Relaxed structures from a DFT study of gaseous ScEt2(NH2); name: amidodiethylscandium

They can include metastable forms and fragments. An ion may have rearranged or come apart. Learned potentials proposed many of the starting structures.

The neutral form of ScEt2(NH2) (4 C, 12 H, 1 N and 1 Sc atoms, singlet), relaxed in ωB97X-D3(BJ):
18
pbc="F F F"
Sc 0.386 0.05 0.667
C 0.959 -0.98 -1.61
C 1.264 -1.691 -0.284
H 0.906 0.146 -1.517
H -0.016 -1.276 -2.031
H 1.713 -1.104 -2.405
H 0.803 -2.689 -0.242
H 2.352 -1.797 -0.132
C -1.961 0.789 -0.054
C -1.691 0.101 1.291
H -1.063 1.337 -0.469
H -2.723 1.585 -0.041
H -2.246 0.073 -0.843
H -2.3 -0.808 1.413
H -1.899 0.782 2.134
N 1.592 1.538 1.24
H 1.328 2.353 1.784
H 2.595 1.591 1.099

The cation of ScEt2(NH2) (4 C, 12 H, 1 N and 1 Sc atoms, charge +1, doublet), relaxed in ωB97X-D3(BJ):
18
pbc="F F F"
Sc 0.434 0.212 -0.213
C -0.783 -0.87 -2.11
C -0.407 -1.605 -0.825
H -1.867 -0.743 -2.249
H -0.361 -1.311 -3.025
H -0.386 0.201 -2.177
H 0.324 -2.411 -0.991
H -1.281 -2.01 -0.292
C -0.249 0.652 2.199
C -0.926 1.67 1.334
H -0.562 -0.39 1.984
H -0.535 0.814 3.257
H 0.857 0.733 2.203
H -0.548 2.699 1.305
H -1.963 1.509 1.011
N 2.353 0.296 -0.415
H 2.904 -0.523 -0.659
H 2.997 1.077 -0.336

The anion of ScEt2(NH2) (4 C, 12 H, 1 N and 1 Sc atoms, charge -1, doublet), relaxed in ωB97X-D3(BJ):
18
pbc="F F F"
Sc 0.629 -0.287 1.37
C 0.77 -1.23 -1.639
C 1.337 -1.646 -0.272
H 1.053 -0.192 -1.893
H -0.335 -1.257 -1.643
H 1.102 -1.864 -2.489
H 1.044 -2.693 -0.044
H 2.446 -1.649 -0.308
C -1.88 1.208 0.056
C -1.564 0.07 1.038
H -1.506 2.179 0.43
H -2.961 1.348 -0.155
H -1.388 1.049 -0.921
H -1.997 -0.882 0.663
H -2.065 0.258 2.011
N 1.588 1.508 1.272
H 1.139 2.416 1.232
H 2.589 1.666 1.294

The neutral form of ScEt(NH2) (2 C, 7 H, 1 N and 1 Sc atoms, doublet), relaxed in ωB97X-D3(BJ):
11
pbc="F F F"
Sc 1.089 0.041 1.419
C -0.317 -0.052 -1.355
C 1.095 -0.056 -0.749
H -0.907 -0.903 -0.999
H -0.868 0.853 -1.079
H -0.316 -0.102 -2.451
H 1.678 0.792 -1.14
H 1.64 -0.96 -1.063
N -0.672 0.114 2.298
H -1.567 0.112 1.824
H -0.854 0.162 3.294

The cation of ScEt(NH2) (2 C, 7 H, 1 N and 1 Sc atoms, charge +1, singlet), relaxed in ωB97X-D3(BJ):
11
pbc="F F F"
Sc 0.884 -0.113 -1.024
C 0.245 0.772 1.207
C -0.508 1.102 -0.081
H -0.373 0.299 1.969
H 1.069 -0.006 1.08
H 0.767 1.624 1.642
H -0.493 2.167 -0.322
H -1.533 0.733 -0.085
N 0.158 -1.841 -1.395
H 0.616 -2.694 -1.7
H -0.833 -2.043 -1.292

The anion of ScEt(NH2) (2 C, 7 H, 1 N and 1 Sc atoms, charge -1, singlet), relaxed in ωB97X-D3(BJ):
11
pbc="F F F"
Sc 1.6 -0.55 0.615
C -1.132 0.123 -1.036
C 0.212 -0.612 -1.094
H -1.749 -0.245 -0.208
H -0.988 1.196 -0.863
H -1.738 0.027 -1.95
H 0.813 -0.247 -1.947
H 0.053 -1.688 -1.283
N 1.052 0.472 2.251
H 0.209 0.99 2.458
H 1.668 0.535 3.057
